Calculated properties

- CoInPaS3 (Cmcm, orthorhombic): r²SCAN magnetic moment per atom 0.17 μB per atom
- Tl3Br5Cl (C2/m, monoclinic): r2SCAN+rVV10 avg. Bader charge (Tl) 0.96 e, avg. Bader charge (Br) -0.46 e, avg. Bader charge (Cl) -0.60 e